Ba2ZrNbO6 in P4/mmm, -1% uniaxial strain along [100]
functional: MACE-MPA-0 (machine-learned potential)
strain energy: 1.170 meV atom⁻¹
σ (uniaxial, tension positive): -2.556 GPa

monoclinic ZrO2 in P21/c, +1.2% shear strain between [010] and [001]
functional: rigid-ion Morse (force field)
strain energy: 0.799 meV atom⁻¹
τ: 1.817 GPa

wurtzite aluminum monophosphide, +3.38% shear strain between [11-20] and [0001]
functional: MACE-MPA-0 (machine-learned potential)
strain energy: 2.691 meV atom⁻¹
τ: 1.222 GPa

Ag1 Au2 Cu1 Sn2 in Cmcm, +2.4% biaxial strain in the (001) plane, other dimensions held
functional: PET-OMat-S (machine-learned potential)
strain energy: 11.80 meV atom⁻¹
⟨σ_∥⟩ (tension positive): 3.631 GPa